DFT results

According to HSE06@PBE, Ba4PdO6 (R-3c) has a calculated energy band gap of 2.90 eV.

According to PBE+D4, Al2NP (P-6m2) has a harmonic mean of the directional hole effective masses of 1.194 m_e.

According to GGA-PBEsol, Ba2TiSnO6 (Fm-3m) has a ΔEf of -2.81 eV per atom.

According to WC, CdZnTe2 (R3m) has an average volume per atom of 31.5 Å3/atom.

At the rev-vdW-DF2 level, NbReS2Se2 (P-6m2) shows a density of states N(E) averaged over approximately EF ± 0.2 eV of 0.744 states/eV per atom.

At the GGA-PBE level, In2Ga5As7 (R3m) (+2% equibiaxial strain in (0001)) shows an average volume per atom of 26.2 Å3/atom.

At the GGA-PBE level, Ti5CN4 (I4/m) shows an average volume per atom of 9.7 Å3/atom.

At the GGA-PBE level, AgCoO2 (P63/mmc) shows an a-axis lattice constant of 2.892 Å, a lattice constant c of 24.81 Å, a calculated density of 7.346 g/cm³ and a mean distance to the closest neighbouring atom of 1.979 Å.

According to MACE-MPA-0+D3(BJ) (machine-learned potential), AlB7N8 (Cmm2) (-0.5% [100] uniaxial strain) (remark: doubtful: it relaxed to a cell whose proportions differ from the given one's by over 8%) has an average volume per atom of 10.3 Å3/atom.

At the GGA-PBE level, a freestanding sheet of TaSSe shows a density of states N(E) averaged over approximately EF ± 0.2 eV of 0.569 states/eV per atom and a mean 2D Young's modulus of 83.67 N/m.

According to GGA-PBE, Ni2SiO4 (Fd-3m) (spins alternating (001) planes) (remark: doubtful) has a calculated smallest direct gap of 1.154 eV.

At the PET-OMat-S (machine-learned potential) level, RbYCr2O6 (P4/mmm) shows a polycrystalline shear modulus in the Voigt-Reuss-Hill approximation of 59.19 GPa, an isotropic Young's modulus in the Voigt–Reuss–Hill (VRH) scheme of 156.9 GPa, a single-crystal elastic constant C11 of 178.8 GPa, a single-crystal elastic constant C12 of 152.9 GPa, a single-crystal elastic constant C13 of 95.94 GPa and a single-crystal elastic constant C33 of 315.4 GPa.